Calculated properties

DFT (r2SCAN) run on AuPbAs (space group P3m1), on the lattice of AuSbAs (remark: without LO-TO splitting) finished: highest-frequency Γ mode without LO–TO splitting = 165 1/cm
r2SCAN+D3(BJ) run on monoclinic Ti2PtS4Se2 (space group C2/m), on the lattice of Sn2PtS4Se2 (remark: without LO-TO splitting) finished: highest-frequency Γ mode without LO–TO splitting = 345 1/cm
hybrid DFT (HSE06) run on orthorhombic MgCd2S2Se (space group Imm2), at 3 GPa (remark: without LO-TO splitting) finished: highest-frequency Γ mode without LO–TO splitting = 361 1/cm
SevenNet-l3i5+D3(BJ) (machine-learned potential) run on rhombohedral Ge4SF6 (space group R3), at 1.5 GPa (remark: without LO-TO splitting) finished: highest-frequency Γ mode without LO–TO splitting = 413 1/cm
r2SCAN+rVV10 run on hexagonal W3Se2Te4 (space group P-6m2), -2.4% uniaxial strain along [0001] (remark: without LO-TO splitting) finished: highest-frequency Γ mode without LO–TO splitting = 293 1/cm
DFT (r2SCAN) run on trigonal RbGeSbBr6 (space group P312), +1% uniaxial strain along [0001] (remark: without LO-TO splitting) finished: highest-frequency Γ mode without LO–TO splitting = 187 1/cm
hybrid DFT (HSE06) run on hcp Ru (space group P63/mmc), +2% uniaxial strain along [1-100] (remark: without LO-TO splitting) finished: highest-frequency Γ mode without LO–TO splitting = 261 1/cm
DFT (PBEsol) run on trigonal Sr3P2 (space group P-3m1) (remark: without LO-TO splitting) finished: highest-frequency Γ mode without LO–TO splitting = 226 1/cm
DFT-LDA run on trigonal ScGaAl2N4 (space group P3m1) (remark: without LO-TO splitting) finished: highest-frequency Γ mode without LO–TO splitting = 777 1/cm
DFT (PBEsol) run on tetragonal Ir5Ni (space group P4/mmm) (remark: without LO-TO splitting) finished: highest-frequency Γ mode without LO–TO splitting = 254 1/cm
DFT (r2SCAN) run on tetragonal ordered Sc0.75Ga0.25N (space group I4/mmm) (remark: without LO-TO splitting) finished: highest-frequency Γ mode without LO–TO splitting = 573 1/cm
DFT (PBEsol) run on rhombohedral MgHg3ZnTe5 (space group R3m), at 3 GPa (remark: without LO-TO splitting) finished: highest-frequency Γ mode without LO–TO splitting = 288 1/cm
PET-OMAD-S (machine-learned potential) run on ScIn2Al (space group P4/mmm) (remark: without LO-TO splitting) finished: highest-frequency Γ mode without LO–TO splitting = 237 1/cm
vdW-DF3-opt2 run on SrP (space group Immm) (remark: without LO-TO splitting) finished: highest-frequency Γ mode without LO–TO splitting = 415 1/cm
DFT (r2SCAN) run on tetragonal Au4O3 (space group I41/amd) (remark: without LO-TO splitting) finished: highest-frequency Γ mode without LO–TO splitting = 560 1/cm
PET-MAD-S 1.6 (machine-learned potential) run on orthorhombic HfSiGe2O8 (space group Cmm2) (remark: without LO-TO splitting) finished: highest-frequency Γ mode without LO–TO splitting = 884 1/cm